BeZnGeTe4 in I-4 | mBEEF | ΔE_f: -0.29 eV/atom